Q: What does r2SCAN+rVV10 give for Sr₃Ni [No. 63]?
A: The absorptive part of the interband relative permittivity at 0.5 eV is 63, the absorptive part of the interband relative permittivity at 0.75 eV is 47, the absorptive part of the interband relative permittivity at 1 eV is 25, the absorptive part of the interband relative permittivity at 1.25 eV is 19, the absorptive part of the interband relative permittivity at 1.5 eV is 18 and the absorptive part of the interband relative permittivity at 2 eV is 11.

Q: What does r2SCAN+rVV10 give for TlScGa₂Br₆ [No. 146]?
A: The energy above the ground-state hull is 122 meV per atom, the cohesive energy Ec is 3.28 eV atom⁻¹, the calculated density is 4.36 g/cm^3 and the E_form (SOC) is -1.108 eV atom⁻¹.

Q: What does HSE06 give for RbCdInBr6 [P312]?
A: The calculated minimum vertical gap between the valence and conduction bands is 3.91 eV, the calculated Eg^SOC is 3.74 eV and the calculated direct gap Eg,dir with spin-orbit coupling included is 3.76 eV.

Task: estimate the r²SCAN result for Cu₆TiNbS₈ [No. 115].
Answer: centre of gravity of the occupied S 3p states with respect to the Fermi energy -3.22 eV